According to rev-vdW-DF2, cyclo[CH(O)CHCH₂CHCHCH]_ad + O_ad → cyclo[CCH(O)CHCH₂CHCH]_ad + OH_ad on the (211) surface of Ir has a C-H bond length in the transition state (breaking bond) of 1.48 angstrom, a length of the forming H-O bond in the transition state of 1.14 angstrom, an abs(ν_imag) at the TS, rigid slab of 1059 1/cm, a net QTAIM charge on the adsorbate in the transition state of -1.07 e and a zero-point vibrational energy correction to the forward reaction barrier of -0.16 eV.
According to ωB97M-V//ωB97X-D3(BJ), the gas-phase ion-pair formation e⁻ + NbH → Nb⁺ + H⁻ + e⁻ (remark: not checked against measurements; an atom's spin-orbit lowering may be too small) has a minimum energy thermochemically required for the reaction at 0 K of 8.49 eV.
At the r²SCAN+rVV10 level, one Fe atom on free-standing monolayer h-BN with a single B vacancy (where it lands, in a periodic sheet of 71 atoms) shows an energy of the highest occupied state referenced to the atom-side vacuum level of -5.14 eV and a bottom empty electronic level, measured from the vacuum level on the side where the atom sits of -3.52 eV.
According to HSE06 ΔSCF on r²SCAN+rVV10 geometries, a C atom (bonded to 3 C and Zr; one of 2 alike) of gaseous methoxo(methyl)bis(methylcyclopentadienyl)zirconium (Zr(MeCp)2Me(OMe)) (isolated gas-phase molecule) (remark: its lab check passed, but lacked some of these elements) has a binding energy E_b of the carbon 1s level with respect to the vacuum level on a scale anchored to one measured peak of 290.03 eV and a ΔE_B(C 1s) relative to C bound to 4 H in CH₄(g) of -0.81 eV.
At the HSE06 on r²SCAN geometries level, an O atom (neighbours Zn at 1.94 Å (which has 4 O), Ga at 1.94 Å (5 O), Zn at 1.95 Å (3 O), Zn at 2.04 Å (5 O); 4.56 Å from the defect) at an O vacancy holding one H (charge 0; as H on metal; the missing O was bonded to 1 Ga and 2 Zn; nearest metals Ga at 1.6 Å, Zn at 2.1 Å, Zn at 2.9 Å, Zn at 3.1 Å and Zn at 3.5 Å) in gallium zinc oxide (amorphous, 1 Ga per 5 Zn) (remark: not checked against measurements; a learned potential made the glass; this form is never the stable one in HSE06) shows a contact hyperfine parameter for O-17 of -25.5 MHz, a ¹⁷O hyperfine principal value (smallest in magnitude) of -16.9 MHz, an intermediate-magnitude principal value of the ¹⁷O hyperfine tensor of -17.2 MHz and an oxygen-17 principal hyperfine parameter A of largest magnitude of -42.6 MHz.
At the r²SCAN+rVV10 level, Sc single atom on freestanding graphene with a V_6 hole (one C6 ring removed) edged by 6 substitutional O atoms (at its adsorption site) (remark: this method missed its lab check) shows a normal distance to the central plane of the 2D layer of 0.00 angstrom.
At the ωB97M-V//ωB97X-D3(BJ) level, the gas-phase reaction As(NCO)₃⁻ → As(NCO)₂⁻ + NCO (remark: not checked against measurements) shows an energy change on dissociation at 0 K of 2.96 eV.
According to ωB97M-V//ωB97X-D3(BJ), the dissociation of CoCl₃⁻ into CoCl₂⁻ and Cl in the gas phase (remark: not checked against measurements) has an energy change on dissociation at 0 K of 3.70 eV.
At the optB88-vdW//rev-vdW-DF2 level, the reaction Ni(iPr-amd)2(g) + 2 SiH4(g) → NiSi2(s) + 2 CH3CH(CH3)NCCH2(g) + 2 CH3CN(g) + C2H2(g) + 8 H2(g) (iPr-amd: N,N'-diisopropylacetamidinate) (remark: this method missed its lab check, putting depositions too far uphill) shows a ZPE-uncorrected reaction energy (electronic energies only) of 7.40 eV, a ΔG_rxn (200 °C, each gas at 1 bar) of -0.89 eV, a ΔG_rxn (300 °C, each gas at 1 bar) of -2.33 eV and a ΔG_rxn (400 °C, each gas at 1 bar) of -3.78 eV.
According to RPBE//rev-vdW-DF2, NO adlayer on the Ni(111) surface (cell cross-section 0.85 nm^2) (remark: not checked against measurements) has a ΔE_ads per adsorbate (mean, 1.2 nm^-2, negative = exothermic) of -1.96 eV, a ΔE_ads per adsorbate (mean, 4.7 nm^-2, negative = exothermic) of -1.93 eV, a ΔE_ads per adsorbate (mean, 7.1 nm^-2, negative = exothermic) of -1.88 eV, a ΔE_ads per adsorbate (mean, 9.4 nm^-2, negative = exothermic) of -1.82 eV, a ΔE_ads per adsorbate (mean, 11.8 nm^-2, negative = exothermic) of -1.55 eV and a ΔE_ads per adsorbate (mean, 13.0 nm^-2, negative = exothermic) of -1.38 eV.
At the TASK on r²SCAN geometries level, InGaZnO4 (R3m) with Al on 4% of the Ga sites (4.9×10²⁰ cm⁻³) (crystal with Ga and Zn in separate layers, periodic array of neutral dopants, at the undoped r2SCAN lattice, no spin-orbit coupling) (remark: not checked against measurements) shows a number of free carriers per dopant atom in the host bands of 0.00.
At the r²SCAN+rVV10//rev-vdW-DF2 level, Al(N(CH₃)₂)2F adsorbed on a (110)-oriented, aluminum-terminated Al₃Ta substrate (remark: the same calculation in rev-vdW-DF2 missed its lab check) shows an E_ad (negative = bound) of -3.37 eV and a reaction energy of formation from solid aluminum and the gases CH₄, NH₃, HF and H₂ of -0.93 eV.
At the DFT-PBEsol level, the [1-12] step on the (110) surface of Cu (Fm-3m) (unreconstructed monatomic step, vicinal (7 5 -1) surface, terrace width 6.2 Å, averaged over Cu atoms with coordination number 11 (cutoff 3.03 Å)) shows an outward relaxation perpendicular to the vicinal surface relative to the bulk-terminated position of 0.06 angstrom, an average relative bond-length change Δd/d_bulk of -0.3 % and an ε_d − E_F (occupied states only) of -2.82 eV.
According to r²SCAN+rVV10 on rescaled rev-vdW-DF2 geometries, a single substitutional Ta impurity in the surface plane of Rh(111) (remark: the same calculation in rev-vdW-DF2 missed its lab check on pure metals; the slab may have a lower magnetic state) has a substitution energy E_sub (Ta on the Rh site, elemental solid reference states) of -1.91 eV and an impurity segregation energy, E(this site) − E(same site type 4.3 Å deep) of 0.28 eV.
At the r²SCAN+rVV10 with HSE06 band edges level, an interstitial argon atom (Arᵢ) in tungstenite (WS₂) (P6₃/mmc) (remark: a lower state may be missing) shows a single stable charge state of the dopant of 0.00 e.
According to rev-vdW-DF2, the transfer of one hydrogen atom from CH₃CH₂OH* to the surface, leaving CH₃CH₂O*, on Ru(0001) initially covered with 1.9 Cp rings/nm² (cell cross-section 1.59 nm^2) (remark: not checked against measurements) has a reaction energy relative to isolated adsorbed species, without coadsorbate interactions of -0.68 eV.
At the DFT (r2SCAN) level, GaAs (F-43m) (biaxial tension, ε_xx = ε_yy, σ_zz = 0, z ⊥ (100)) shows a minimum phonon frequency over q-points commensurate with a small supercell at a biaxial strain of 18% (excluding acoustic modes at Γ, imaginary given as negative) of 1.77 THz.
According to hybrid DFT (HSE06), a titanium dopant on a hafnium site (TiHf) in o-HfO₂ (Pca2₁) (total magnetization (μB): 1 for q = -1, 2 for q = -2) (remark: such values missed their lab check) has an E(q = -1, R_eq of q = -2) − E(q = -1, R_eq of q = -1) of 0.96 eV, a Huang–Rhys factor S for relaxation in charge state -1 from the geometry of charge state -2 of 16, a 1D effective phonon energy ħΩ, charge -1, -1/-2 CCD of 53 meV, an E(q = -2, R_eq of q = -1) − E(q = -2, R_eq of q = -2) of 0.89 eV, a Huang–Rhys factor S for relaxation in charge state -2 from the geometry of charge state -1 of 16 and a 1D effective phonon energy ħΩ, charge -2, -1/-2 CCD of 50 meV.
According to r²SCAN + harmonic transition-state theory, Hᵢ migration in NiSi (Pnma) (over-barrier hopping only, along [010], where diffusion is fastest) (remark: not checked against measurements) has a common logarithm of the diffusion constant in m² s⁻¹ at 100 °C of -10.4, a common logarithm of the diffusion constant in m² s⁻¹ at 400 °C of -8.4, a common logarithm of the diffusion constant in m² s⁻¹ at 800 °C of -7.5, an apparent activation energy of the diffusion coefficient at 400 °C of 0.32 eV and a log₁₀[D₀/(m² s⁻¹)] at 400 °C of -6.0.
According to r²SCAN + Boltzmann transport with a constant mean free path, PtHg (P4/mmm) (r2SCAN-relaxed structure) (remark: this method missed its lab check; the mean Hall coefficient's sign depends on the scattering that is assumed; the bands' parts of the mean Hall coefficient nearly cancel, so unequal scattering could change even its sign) has an ordinary R_H at 295 K (H ∥ a, low-field limit, negative if electron-like) of -0.441 ×10⁻¹⁰ m³/C, an ordinary Hall coefficient R_0 in the low-field limit (T = 295 K, H ∥ c, negative for electrons) of 2.60 ×10⁻¹⁰ m³/C and a 295 K ordinary Hall coeff. (low field, avg. over directions, − for electrons, + for holes) of 0.574 ×10⁻¹⁰ m³/C.
At the rev-vdW-DF2 level, NH₃ adsorbed on the bare (110) facet of W (0.88 intact molecules per nm²) (remark: the same calculation in r2SCAN+rVV10 missed its lab check) shows an energy of adsorption, negative when adsorption is favorable of -1.22 eV.
According to harmonic transition-state theory on RPBE//rev-vdW-DF2, the reaction cyclo[CH2CH2CH2CHCHCH]* → chd* + H* on Ru/Si-terminated CsCl-type RuSi(110) (chd: 1,3-cyclohexadiene) has a log10 of the forward rate constant in s⁻¹ at 200 °C of 4.5, a log10 of the forward rate constant in s⁻¹ at 300 °C of 6.0, a log10 of the forward rate constant in s⁻¹ at 400 °C of 7.0 and a base-10 logarithm of the per-site reverse rate constant in s⁻¹ at 300 °C and unit coverages of 6.1.
At the DD-PBE0 on r²SCAN geometries level, an extra Ir atom in amorphous Al2O3 (charge +3, Fermi level at mid-gap, mean over cells' lowest sites) (remark: not checked against measurements; a learned potential made the glass; the glass settled further in some cells) shows a dissolution energy with respect to a free Ir atom of -1.87 eV.
According to optB88-vdW//rev-vdW-DF2, loss of one I atom from adsorbed AlI₃ to the surface, forming AlI₂* and I*, on Al-terminated Al₃Ti(110) (remark: this method puts whole depositions too far uphill) has a reaction energy relative to isolated adsorbed species, without coadsorbate interactions of -0.04 eV.